First-principles data

monoclinic Pb$_{2}$SiGeO$_{8}$ (Pm, no. 6) was studied in r²SCAN, where its calculated smallest valence-to-conduction band gap at the same k-point equals 0.300 eV. Within revTPSS, cubic K$_{3}$AgO$_{2}$ (Pn$\bar{3}$m, no. 224) (at 4 GPa) is found to have a calculated smallest valence-to-conduction band gap at the same k-point of 0.326 eV.